Within r²SCAN, a (100)-oriented tetragonal zinc indium tin antimonide ZnIn2SnSb4 surface in No. 121 (6.4 Å thin film) is found to have an IP of 5.0 eV.
a (11-20)-oriented wurtzite magnesium monosulfide surface (14.1 Å thin film) was studied in HSE, where its IP equals 7.2 eV.
Within HISS, a slab model of the (010) surface of titanium orthosilicate (≈9-Å-thick layer with the outermost O substituted by S, indices in the ordered crystal's lattice basis) is found to have an IP of 7.5 eV.
a (001)-oriented monoclinic potassium sodium ruthenium oxide KNaRu2O6 surface in No. 15 (6.8 Å thin film) was studied in GGA-PBEsol (remark: not the ground state), where its IP equals 4.1 eV.
Within r²SCAN+D3(BJ), a 2D slab of monoclinic Sb6Se2Te7 in No. 8 (number of layers: 2) (remark: doubtful) is found to have an IP of 4.8 eV.
The (100) surface of KLiCrO4 in I-4 (8.3 Å film) was studied in r²SCAN+rVV10, where its IP equals 7.1 eV.
A neutral vacancy on the Te sublattice (V_Te) (site 5 of 6) in a sheet of Bi5SbSe3Te6 (cell size N_atoms = 30) was studied in HSE (remark: doubtful), where its IP equals 4.9 eV.
Within r²SCAN, a (100)-oriented orthorhombic intermetallic LiSrBi surface in No. 62 (12.1 Å thin film) is found to have an IP of 3.8 eV.
a (11-20)-oriented hexagonal barium zinc germanide BaZnGe surface in No. 194 (4.4 Å thin film) was studied in HSE (remark: doubtful: this k-mesh is coarse for a metal), where its IP equals 2.9 eV.
a (100)-oriented orthorhombic magnesium mercury zinc sulfide MgHgZnS3 surface in No. 44 (7.9 Å thin film) was studied in r²SCAN, where its IP equals 6.0 eV.
a (010)-oriented monoclinic PbCs2SbH surface in No. 11 (13.9 Å thin film) was studied in PBEsol+D3(BJ), where its IP equals 2.2 eV.
Within r²SCAN+rVV10, a (100)-oriented tetragonal Zr2N2O surface in No. 139 (8.0 Å thin film) is found to have an IP of 4.9 eV.
Within vdW-DF-cx, a (010)-oriented monoclinic Al3InAs3Sb surface in No. 8 (10.4 Å thin film) is found to have an IP of 5.2 eV.
a (010)-oriented monoclinic Ga3InN2Sb2 surface in No. 8 (7.6 Å thin film) was studied in r²SCAN+SOC, where its IP equals 5.0 eV.
A sheet of InGa5TeSe5 was studied in r²SCAN+rVV10 (remark: doubtful), where its IP equals 5.9 eV.
Within HSE, a (11-20)-oriented rhombohedral ordered ZnSe0.6Te0.4 surface in No. 160 (4.1 Å thin film) is found to have an IP of 6.2 eV.
a (010)-oriented monoclinic Rb2Si2Se5 surface in No. 15 (8.0 Å thin film) was studied in GGA-PBEsol, where its IP equals 5.1 eV.
The (11-20) surface of Cd3ZnS2Te2 in P3m1 (4.3 Å film) was studied in PBEsol+D3(BJ), where its IP equals 5.9 eV.
a (100)-oriented tetragonal GaZn2PN4 surface in No. 82 (8.9 Å thin film) was studied in HSE, where its IP equals 6.9 eV.
a (001)-oriented monoclinic YSeO3F surface in No. 14 (3.5 Å thin film) was studied in DFT-LDA, where its IP equals 7.7 eV.
a (010)-oriented orthorhombic mercury zinc oxide HgZn2O3 surface in No. 43 (5.1 Å thin film) was studied in optB88-vdW, where its IP equals 5.4 eV.
Within TASK, a sheet of CdSnSCl2 in Cmcm (2 layers) is found to have an IP of 6.1 eV.
An In substitutional on Sn (In_Sn) in a sheet of tin(IV) oxide (1 in every 12 substituted) was studied in HSE, where its IP equals 9.2 eV.
Within HSE, a (010)-oriented orthorhombic lead cadmium tin telluride PbCdSnTe3 surface in No. 44 (9.4 Å thin film) is found to have an IP of 4.5 eV.
The (11-20) surface of Cd4S3Te in R3m (8.5 Å film) was studied in HSE, where its IP equals 6.1 eV.
a (010)-oriented orthorhombic strontium copper oxide Sr3Cu2O5 surface in No. 71 (3.9 Å thin film) was studied in GGA-PBEsol, where its IP equals 3.7 eV.
Within HSE, a (010)-oriented monoclinic Cd2MgSTe2 surface in No. 8 (8.8 Å thin film) is found to have an IP of 6.3 eV.
a (001)-oriented tetragonal ordered SrSe0.8Te0.2 surface in No. 87 (12.6 Å thin film) was studied in GGA-PBEsol, where its IP equals 4.6 eV.
Within HSE06+D3, a 2D slab of trigonal lanthanum platinum iodide LaPtI in No. 164 (number of layers: 2) is found to have an IP of 5.3 eV.
Within DFT-LDA, a (110)-oriented chalcopyrite ZnSiSb2 surface (10.7 Å thin film) is found to have an IP of 4.9 eV.
Within r²SCAN, a (001)-oriented orthorhombic scandium silver selenide ScAgSe2 surface in No. 19 (6.5 Å thin film) is found to have an IP of 6.3 eV.
Within HSE, a (11-20)-oriented rhombohedral In5N2As2Sb surface in No. 160 (8.0 Å thin film) is found to have an IP of 4.9 eV.